BeHg4S5 (I-4) by PET-OMAD-S+D3(BJ) (machine-learned potential) → incompressibility 69 GPa
ScLiGaAl (Pmmm, No. 47) by MS-PBEl → DOS near E<sub>F</sub> (about ±0.2 eV) 0.463 states/eV per atom, mean Fermi velocity ⟨v<sub>F</sub>⟩ 5.431 10⁵ m/s
NbWSSe<sub>3</sub> (P3m1, No. 156), ε<sub>biax</sub> = +1.6% in the (0001) plane by rVV10 → volume per atom 22.0 A^3/atom
AgAlS2 (P3m1) by PBEsol (remark: without LO-TO splitting) → highest-frequency Γ mode without LO–TO splitting 445 cm^-1
SrPb<sub>3</sub>S<sub>4</sub> (R-3m, No. 166), uniaxial [1-100] strain of +0.5% by r2SCAN+rVV10 → volume per atom 26.6 A^3/atom
LiAgMoO4 (I-4) by HSE06 → calculated electronic band gap 4.43 eV
VRh7 (Fm-3m) by r2SCAN+rVV10 → DOS near E<sub>F</sub> (about ±0.2 eV) 0.921 states/eV per atom
LaAl<sub>4</sub> (I4/mmm, No. 139), same cell size and shape as SrAl<sub>4</sub> by PBEsol → DOS near E<sub>F</sub> (about ±0.2 eV) 0.541 states/eV per atom
palmierite-type Ba<sub>3</sub>Nb<sub>2</sub>O<sub>8</sub>, ε<sub>biax</sub> = -1% in the (10-10) plane by LDA → calculated electronic band gap 4.42 eV
TiSiO<sub>4</sub> (F-43m, No. 216) by PBEsol → incompressibility 117 GPa
Si<sub>3</sub>CGe<sub>2</sub> (I-4m2, No. 119), uniaxial [110] strain of -1.2% by PET-OMAD-S (machine-learned potential) → lowest zone-center optical phonon frequency (negative if imaginary) 91.47 cm^-1
AuGeAs<sub>2</sub> (C2/m, No. 12), ε<sub>biax</sub> = +1.5% in the (010) plane by HSE06 → lowest zone-center optical phonon frequency (negative if imaginary) -66.33 cm^-1
fluorite-type PtSn<sub>2</sub>, ε<sub>biax</sub> = +2% in the (111) plane by r2SCAN+SOC → DOS near E<sub>F</sub> (about ±0.2 eV) 0.338 states/eV per atom, mean Fermi velocity ⟨v<sub>F</sub>⟩ 8.219 10⁵ m/s, energy relative to the unstrained structure 7.294 meV/atom, mean biaxial stress (tension positive) 2.534 GPa
CaAgSeCl (R-3m, No. 166) by LDA (remark: doubtful: it relaxed to a cell whose proportions differ from the given one's by over 8%) → lowest zone-center optical phonon frequency (negative if imaginary) 57.75 cm^-1
Y<sub>2</sub>ScInN<sub>4</sub> (Pmm2, No. 25) by PBEsol → hole effective mass (harmonic mean over directions) 0.418 mₑ, Hill-averaged shear modulus G<sub>H</sub> 107.1 GPa, VRH-averaged elastic modulus E 268.2 GPa, Poisson's ratio from the Hill-averaged bulk and shear moduli 0.252, polycrystalline P-wave velocity 7.192 km/s
Ga<sub>2</sub>AlNP<sub>2</sub> (I-4m2, No. 119) by r2SCAN+rVV10 → formation enthalpy -0.45 eV per atom
ZnSiN<sub>2</sub> (I-42d, No. 122), ε<sub>biax</sub> = -0.5% in the (001) plane by GLLB-SC → calculated direct band gap 5.250 eV
Ta<sub>3</sub>TiRh<sub>2</sub> (P4mm, No. 99) by r2SCAN → volume per atom 16.3 A^3/atom
Y<sub>7</sub>InO<sub>12</sub> (Pm, No. 6) by LDA → conduction-band effective mass 0.83 mₑ
Al<sub>8</sub>P<sub>3</sub>As<sub>4</sub>Sb (Pm, No. 6) by PBEsol0 → calculated electronic band gap 1.90 eV
BaPbTi<sub>2</sub>O<sub>6</sub> (P4mm, No. 99) by HSE06 → formation enthalpy -2.79 eV per atom
AuTe₂S (Cm, No. 8) by r2SCAN (remark: doubtful) → e-ph coupling constant 0.682
TaRuNiCu (Pmmm) by HSE06 → formation enthalpy -0.24 eV per atom
Hg4Zn3Se2Te5 (R3m) by Stillinger-Weber (force field) → incompressibility 49 GPa